DFT results

We ran r²SCAN on the Sc5PtAu4(101) surface (space group P4/mmm) (t_film = 6.6 Å) and found that its mean distance to the nearest neighbour is 2.732 Å, its distance between the film's outermost nuclei is 5.585 Å and its shortest distance between two atoms is 2.590 Å.

We ran GGA-PBEsol on the BaTiV2O8(110) surface (space group C2/m) (t_film = 14.1 Å) and found that its mean distance to the nearest neighbour is 1.769 Å, its distance between the film's outermost nuclei is 12.64 Å and its shortest distance between two atoms is 1.621 Å.

When the V4CrCo(110) surface (space group P4/mmm) (t_film = 6.1 Å) is calculated with r²SCAN (remark: doubtful), the mean distance to the nearest neighbour is 2.469 Å, the distance between the film's outermost nuclei is 4.333 Å and the shortest distance between two atoms is 2.330 Å.

We ran r²SCAN on the Ba4Rh2AuZn(11-20) surface (space group P-6m2) (t_film = 9.0 Å) and found that its mean distance to the nearest neighbour is 2.803 Å, its distance between the film's outermost nuclei is 7.138 Å and its shortest distance between two atoms is 2.429 Å.

We ran r²SCAN on the Ir3RhCo4(11-20) surface (space group R3m) (t_film = 4.0 Å) (remark: doubtful) and found that its mean distance to the nearest neighbour is 2.405 Å, its distance between the film's outermost nuclei is 2.587 Å and its shortest distance between two atoms is 2.158 Å.

When the TlFeBr3(001) surface (space group Pnma) (t_film = 15.1 Å) is calculated with HSE, the mean distance to the nearest neighbour is 2.718 Å, the distance between the film's outermost nuclei is 13.78 Å and the shortest distance between two atoms is 2.509 Å.

We ran GGA-PBEsol on the ytterbium orthovanadate(100) surface (space group I41/amd) (t_film = 10.5 Å) and found that its mean distance to the nearest neighbour is 1.788 Å, its distance between the film's outermost nuclei is 9.499 Å and its shortest distance between two atoms is 1.667 Å.

When the LaFeCoB2(100) surface (space group I-4m2) (t_film = 5.4 Å) is calculated with r²SCAN, the mean distance to the nearest neighbour is 2.130 Å, the distance between the film's outermost nuclei is 4.040 Å and the shortest distance between two atoms is 1.872 Å.

When the MgRu2Sn2(100) surface (space group P4/mbm) (t_film = 7.4 Å) is calculated with r²SCAN, the mean distance to the nearest neighbour is 2.693 Å, the distance between the film's outermost nuclei is 6.195 Å and the shortest distance between two atoms is 2.643 Å.

When the Pt3SeTe5(10-10) surface (space group P31m) (t_film = 18.1 Å) is calculated with r²SCAN, the mean distance to the nearest neighbour is 2.596 Å, the distance between the film's outermost nuclei is 16.19 Å and the shortest distance between two atoms is 2.466 Å.

When the (11-20) surface of Ta2AlC MAX phase (space group P63/mmc) (7.7 Å film) is calculated with r²SCAN, the mean distance to the nearest neighbour is 2.285 Å, the distance between the film's outermost nuclei is 6.149 Å and the shortest distance between two atoms is 2.063 Å.

When the (11-20) surface of K3Na3Bi2 (space group P3m1) (14.1 Å film) is calculated with HSE, the mean distance to the nearest neighbour is 3.341 Å, the distance between the film's outermost nuclei is 14.61 Å and the shortest distance between two atoms is 3.076 Å.

When the (010) surface of Ag4Al3 (space group Cm) (4.4 Å film) is calculated with r²SCAN, the mean distance to the nearest neighbour is 2.709 Å, the distance between the film's outermost nuclei is 2.967 Å and the shortest distance between two atoms is 2.666 Å.

We ran r²SCAN on the PtPd6Au2(100) surface (space group C2/m) (t_film = 4.2 Å) and found that its mean distance to the nearest neighbour is 2.698 Å, its distance between the film's outermost nuclei is 2.828 Å and its shortest distance between two atoms is 2.604 Å.

We ran r²SCAN on the Co3Si(100) surface (space group Pmmn) (t_film = 4.0 Å) and found that its mean distance to the nearest neighbour is 2.396 Å, its distance between the film's outermost nuclei is 2.255 Å and its shortest distance between two atoms is 2.371 Å.

When the HfMn2P2(100) surface (space group I4/mmm) (t_film = 5.7 Å) is calculated with r²SCAN, the mean distance to the nearest neighbour is 2.351 Å, the distance between the film's outermost nuclei is 4.372 Å and the shortest distance between two atoms is 2.190 Å.